Computed values

At the rVV10 level, Sn2CdS3 in Cmmm (Amm2 order) shows a density of states within about 0.4 eV of the Fermi level of 0.147 states/eV per atom.
At the PBEsol level, Ag3AlS4 in Amm2 shows a density of states within about 0.4 eV of the Fermi level of 0.523 states/eV per atom and an energy relative to the I-42m order of 8.899 meV/atom.
At the GFN1-xTB (tight binding) level, Ge3Si2C in P3m1 (uniaxial [0001] strain of +1.5%) shows a density of states within about 0.4 eV of the Fermi level of 0.201 states/eV per atom, an energy relative to the unstrained cell of 2.117 meV/atom and a uniaxial stress, positive in tension of 2.233 GPa.
At the PBEsol level, Mo4Cr3WMn4Mg4 in P-43m (remark: doubtful) shows a density of states within about 0.4 eV of the Fermi level of 0.694 states/eV per atom, a spin polarisation near the Fermi level of -42.66 % and a largest spin moment on one atom of 2.009 μB.
At the LDA level, V2Sn2S5Se3 in Pm shows a density of states within about 0.4 eV of the Fermi level of 0.563 states/eV per atom, a spin polarisation near the Fermi level of 32.81 % and a largest spin moment on one atom of 0.788 μB.
According to TASK, SrIrRhO6 in P-31c has a density of states within about 0.4 eV of the Fermi level of 0.516 states/eV per atom, a spin polarisation near the Fermi level of 26.28 % and a largest spin moment on one atom of 1.006 μB.
According to r2SCAN, L12 CoPt3 (parallel magnetic moments) has a density of states within about 0.4 eV of the Fermi level of 0.795 states/eV per atom, a spin polarisation near the Fermi level of -16.67 % and a largest spin moment on one atom of 2.274 μB. In the lab, CoPt3 (Cu3Au type, Pm-3m) shows an ordered moment of 1.64 μB (for Co, atomically ordered).
According to r2SCAN, ZrMoSi in Pnma (-1% biaxial strain in the (100) plane) has a density of states within about 0.4 eV of the Fermi level of 0.429 states/eV per atom, an energy relative to the unstrained cell of 3.583 meV/atom and a mean in-plane stress, positive in tension of -3.376 GPa.